Calculated properties

When TiNbPd2 [P4/mmm] is calculated with hybrid DFT (HSE06), the formation energy from the elements is -0.42 eV per atom.

We ran DFT (r2SCAN) on orthorhombic potassium niobium sulfide (KNbS₃) [#38] (remark: doubtful: it relaxed to a cell whose proportions differ from the given one's by over 8%) and found that its formation energy from the elements is -1.19 eV per atom.

We ran hybrid DFT (HSE06) on CaLa2GeO [P4/mmm] (remark: doubtful: it includes the strain energy of another functional's geometry) and found that its formation energy from the elements is -1.47 eV per atom.

We ran optB86b-vdW on Ti3Nb3W2Al4 [I4/mmm] and found that its formation energy from the elements is -0.22 eV per atom.

When monoclinic SnSi₄Ge₂C₃ [#8] is calculated with DFT (r2SCAN), the formation energy from the elements is 0.28 eV per atom.

When tetragonal K₂CdGeO₄ [#82] is calculated with DFT-PBEsol, the formation energy from the elements is -1.63 eV per atom.

When orthorhombic Ti-Cu-Al compound Ti₂CuAl₅ [#65] is calculated with mBEEF (remark: doubtful: it includes the strain energy of another functional's geometry), the formation energy from the elements is -0.46 eV per atom.

We ran DFT (LDA) on orthorhombic rubidium indium gallium hydride (Rb₂InGaH₄) [#38] and found that its formation energy from the elements is -0.27 eV per atom.

We ran DFT (r2SCAN) on rhombohedral aluminum gallium antimonide (Al₂GaSb₃) [#146] and found that its formation energy from the elements is -0.25 eV per atom.

We ran DFT-PBEsol on monoclinic hafnium zirconium nitride (HfZr₂N₄) [#8] and found that its formation energy from the elements is -1.69 eV per atom.

We ran BLYP on CaPtAl [P-62m] (remark: doubtful: it includes the strain energy of another functional's geometry) and found that its formation energy from the elements is -1.10 eV per atom.

We ran DFT (LDA) on orthorhombic zirconium titanium oxide (ZrTi₂O) [#65] and found that its formation energy from the elements is -1.69 eV per atom.

We ran DFT (LDA) on tetragonal Ba₂InO₃Cl [#129] (remark: doubtful: it includes the strain energy of another functional's geometry) and found that its formation energy from the elements is -2.64 eV per atom.

When trigonal Nb₅TaC₃N₃ [#156] is calculated with TPSS, the formation energy from the elements is -0.93 eV per atom.

We ran DFT (r2SCAN) on rhombohedral magnesium zirconate [#148] and found that its formation energy from the elements is -3.37 eV per atom.

We ran MS2 on YHfPt4Si2 [P-6m2] (remark: doubtful: it includes the strain energy of another functional's geometry) and found that its formation energy from the elements is -0.99 eV per atom.

When monoclinic KCd₂InTe₃Se [#8] is calculated with DFT (r2SCAN), the formation energy from the elements is -0.69 eV per atom.

We ran PET-OMat-S (machine-learned potential) on tetragonal Ir-Ni-Ag compound Ir₁₀NiAg [#139] and found that its formation energy from the elements is 0.11 eV per atom.

We ran hybrid DFT (HSE06) on tetragonal Ir-Pt-Cu compound Ir₃PtCu₄ [#123] (remark: doubtful: it includes the strain energy of another functional's geometry) and found that its formation energy from the elements is 0.25 eV per atom.

When monoclinic Ag₂Ga₂STe₃ [#5] is calculated with PET-MAD-S 1.6 (machine-learned potential), the formation energy from the elements is -0.41 eV per atom.

When rhombohedral magnesium cadmium zinc oxide (MgCd₂Zn₄O₇) [#160] is calculated with DFT-PBEsol, the formation energy from the elements is -1.47 eV per atom.

We ran AM05 on trigonal Pb₅SnS₅Se [#156] and found that its formation energy from the elements is -0.49 eV per atom.

We ran DFT (r2SCAN) on monoclinic cesium magnesium tin telluride (Cs₂Mg₂SnTe₄) [#12] and found that its formation energy from the elements is -1.02 eV per atom.

We ran LAK on tetragonal Cd-Nb-Pt compound CdNbPt₂ [#123] and found that its formation energy from the elements is -0.59 eV per atom.

When monoclinic Hf-Ta-Pt compound HfTaPt₁₀ [#12] is calculated with MACE-MPA-0 (machine-learned potential), the formation energy from the elements is -0.66 eV per atom.

We ran DFT-PBEsol on hexagonal titanium niobium nitride (Ti₂Nb₃N₅) [#187] and found that its formation energy from the elements is -1.43 eV per atom.

When tetragonal strontium copper oxide (SrCu₂O₄) [#88] is calculated with hybrid DFT (HSE06) (remark: doubtful: it includes the strain energy of another functional's geometry), the formation energy from the elements is -1.21 eV per atom.

When monoclinic Ni-Cu-Al compound Ni₂Cu₃Al₂ [#12] is calculated with DFT (r2SCAN), the formation energy from the elements is -0.31 eV per atom.

When monoclinic AlPSe₃ [#12] is calculated with r2SCAN+D3(BJ), the formation energy from the elements is -0.43 eV per atom.

We ran DFT (r2SCAN) on orthorhombic W-Ta-Al compound WTaAl₂ [#65] and found that its formation energy from the elements is -0.10 eV per atom.

We ran DFT (r2SCAN) on tetragonal Y₂VPO₈ [#119] and found that its formation energy from the elements is -3.30 eV per atom.

We ran hybrid DFT (HSE06) on tetragonal lead selenide [#139] (remark: doubtful: it includes the strain energy of another functional's geometry) and found that its formation energy from the elements is -0.61 eV per atom. Experimentally, PbSe (cubic, Fm-3m) has a formation enthalpy of -100 kJ/mol (298 K).